Computed values

Task: estimate the MACE-MPA-0 (machine-learned potential) result for the magnesium zirconium oxide MgZr<sub>2</sub>O<sub>5</sub> in Cmcm (-1.5% biaxial strain in the (001) plane).
Answer: energy relative to the unstrained cell 5.730 meV/atom and mean in-plane stress, positive in tension -4.447 GPa

Q: What does r²SCAN+D3(BJ)-ATM give for 4H-GaSe (-1.2% biaxial strain in the (0001) plane)?
A: The energy relative to the unstrained cell is 2.843 meV/atom and the mean in-plane stress, positive in tension is -1.568 GPa.

Q: What does MACE-MPA-0 (machine-learned potential) give for the Pt-Sn compound PtSn<sub>4</sub> in Ccce (-2% biaxial strain in the (001) plane)?
A: The energy relative to the unstrained cell is 6.713 meV/atom and the mean in-plane stress, positive in tension is -2.277 GPa.

Task: estimate the PBE+D3(BJ) result for Au1 I1 Te1 in P2<sub>1</sub>/c (-3% biaxial strain in the (010) plane).
Answer: energy relative to the unstrained cell 5.238 meV/atom and mean in-plane stress, positive in tension -0.872 GPa

Task: estimate the PET-OMat-S (machine-learned potential) result for TaNbCo4 in F-43m (-2.4% uniaxial strain along [001], other dimensions held).
Answer: energy relative to the unstrained cell 8.311 meV/atom and uniaxial stress, positive in tension -9.009 GPa

Q: What does Stillinger-Weber (force field) give for zinc-blende CdS in F-43m (-1.5% biaxial strain in the (001) plane)?
A: The energy relative to the unstrained cell is 4.299 meV/atom and the mean in-plane stress, positive in tension is -1.887 GPa.

Task: estimate the PBE result for KTaO3 in Pm-3m (+1.6% biaxial strain in the (001) plane, other dimensions held).
Answer: energy relative to the unstrained cell 9.535 meV/atom and mean in-plane stress, positive in tension 7.116 GPa

Task: estimate the GFN1-xTB (tight binding) result for Ge1 Si1 in P-3m1 (+4.5% biaxial strain in the (0001) plane, other dimensions held).
Answer: energy relative to the unstrained cell 45.43 meV/atom and mean in-plane stress, positive in tension 5.905 GPa

Q: What does PBEsol give for the indium gallium antimonide InGaSb<sub>2</sub> in P3m1 (-1% uniaxial strain along [11-20])?
A: The energy relative to the unstrained cell is 0.650 meV/atom and the uniaxial stress, positive in tension is -0.635 GPa.

Task: estimate the rigid-ion Morse (force field) result for the barium strontium titanium oxide BaSrTi<sub>2</sub>O<sub>6</sub> in R3m (-2% biaxial strain in the (0001) plane) (remark: doubtful).
Answer: energy relative to the unstrained cell 12.35 meV/atom and mean in-plane stress, positive in tension -8.251 GPa

Task: estimate the rigid-ion Morse (force field) result for the magnesium zinc oxide MgZnO<sub>2</sub> in Pmc2<sub>1</sub> (+2% uniaxial strain along [100], other dimensions held).
Answer: energy relative to the unstrained cell 2.736 meV/atom and uniaxial stress, positive in tension 3.660 GPa

Task: estimate the PET-OMat-S+D3(BJ) (machine-learned potential) result for Mo1 S2 Se6 W3 in P3m1 (-2.4% uniaxial strain along [11-20]).
Answer: energy relative to the unstrained cell 6.834 meV/atom and uniaxial stress, positive in tension -4.842 GPa

Q: What does rev-vdW-DF2 give for Ge3 O8 Pb5 in Cm (-3% biaxial strain in the (010) plane)?
A: The energy relative to the unstrained cell is 7.163 meV/atom and the mean in-plane stress, positive in tension is -2.314 GPa.

Task: estimate the PBE result for the scandium gallium aluminum nitride ScGaAl<sub>2</sub>N<sub>4</sub> in P4mm (-2% uniaxial strain along [100]).
Answer: energy relative to the unstrained cell 5.112 meV/atom and uniaxial stress, positive in tension -8.481 GPa

Q: What does PET-MAD-S 1.6 (machine-learned potential) give for C1 Ge7 in P3m1 (+1.6% biaxial strain in the (0001) plane)?
A: The energy relative to the unstrained cell is 5.441 meV/atom and the mean in-plane stress, positive in tension is 2.634 GPa.

Q: What does PBE give for zinc-blende AlN (+1.6% biaxial strain in the (110) plane, other dimensions held)?
A: The energy relative to the unstrained cell is 7.885 meV/atom and the mean in-plane stress, positive in tension is 7.340 GPa.

Task: estimate the PET-OMAD-S (machine-learned potential) result for the copper indium oxide CuInO<sub>2</sub> in P3m1 (+3% uniaxial strain along [0001], other dimensions held).
Answer: energy relative to the unstrained cell 4.231 meV/atom and uniaxial stress, positive in tension 3.184 GPa

Task: estimate the PBE+D3(BJ) result for Mo1 S1 Te1 in R3m (+3.6% biaxial strain in the (0001) plane).
Answer: energy relative to the unstrained cell 31.29 meV/atom and mean in-plane stress, positive in tension 6.687 GPa

Task: estimate the MEAM (force field) result for the Co-Pd compound Co<sub>6</sub>Pd in C2/m (-3% biaxial strain in the (100) plane).
Answer: energy relative to the unstrained cell 24.44 meV/atom and mean in-plane stress, positive in tension -11.14 GPa

Q: What does MACE-MPA-0 (machine-learned potential) give for Ba3HfTi2O9 in Cm (-2.25% biaxial strain in the (001) plane, other dimensions held)?
A: The energy relative to the unstrained cell is 13.77 meV/atom and the mean in-plane stress, positive in tension is -7.509 GPa.

Q: What does r2SCAN give for the scandium indium nitride Sc<sub>2</sub>InN<sub>3</sub> in I4/mmm (+1.5% uniaxial strain along [110])?
A: The energy relative to the unstrained cell is 2.189 meV/atom and the uniaxial stress, positive in tension is 4.062 GPa.

Task: estimate the PET-MAD-S 1.6 (machine-learned potential) result for the cadmium mercury sulfide CdHgS<sub>2</sub> in P3m1 (+0.8% biaxial strain in the (10-10) plane).
Answer: energy relative to the unstrained cell 0.737 meV/atom and mean in-plane stress, positive in tension 0.567 GPa

Q: What does MEAM (force field) give for the Co-Fe compound CoFe in Cm (+1.6% uniaxial strain along [100])?
A: The energy relative to the unstrained cell is 1.036 meV/atom and the uniaxial stress, positive in tension is 1.732 GPa.

Task: estimate the PET-OMat-S (machine-learned potential) result for Heusler MnFe<sub>2</sub>Si (+2% uniaxial strain along [111], other dimensions held).
Answer: energy relative to the unstrained cell 6.186 meV/atom and uniaxial stress, positive in tension 8.969 GPa

Q: What does rVV10 give for Mo2S2SeTe in P3m1 (+0.5% biaxial strain in the (0001) plane)?
A: The energy relative to the unstrained cell is 0.659 meV/atom and the mean in-plane stress, positive in tension is 0.996 GPa.

Q: What does MS2 give for a two-dimensional (2D) nanosheet of C1 Ge1 (+1.6% uniaxial strain along a shortest lattice vector)?
A: The energy relative to the unstrained cell is 5.155 meV/atom and the uniaxial stress, positive in tension is 2.314 N/m.

Task: estimate the LDA result for InGa4AlSb6 in Cm (+3% biaxial strain in the (001) plane, other dimensions held).
Answer: energy relative to the unstrained cell 18.81 meV/atom and mean in-plane stress, positive in tension 3.282 GPa

Task: estimate the PBEsol result for the magnesium zinc oxide Mg<sub>2</sub>Zn<sub>3</sub>O<sub>5</sub> in Imm2 (-2.25% biaxial strain in the (001) plane, other dimensions held).
Answer: energy relative to the unstrained cell 11.83 meV/atom and mean in-plane stress, positive in tension -7.120 GPa

Q: What does MACE-MPA-0 (machine-learned potential) give for Ge1 Si3 W2 in Amm2 (+2% uniaxial strain along [100])?
A: The energy relative to the unstrained cell is 8.655 meV/atom and the uniaxial stress, positive in tension is 9.829 GPa.

Q: What does SevenNet-l3i5+D3(BJ) (machine-learned potential) give for a two-dimensional (2D) nanosheet of Ge1 Se4 Sn1 (+3.2% biaxial strain in its plane)?
A: The energy relative to the unstrained cell is 17.71 meV/atom and the mean in-plane stress, positive in tension is 2.008 N/m.

Task: estimate the Tersoff (force field) result for C1 Si7 in Amm2 (-2.4% biaxial strain in the (001) plane).
Answer: energy relative to the unstrained cell 12.28 meV/atom and mean in-plane stress, positive in tension -4.889 GPa

Q: What does PET-OMat-S (machine-learned potential) give for cuprite Cu<sub>2</sub>O (+3% uniaxial strain along [111], other dimensions held)?
A: The energy relative to the unstrained cell is 3.529 meV/atom and the uniaxial stress, positive in tension is 2.738 GPa.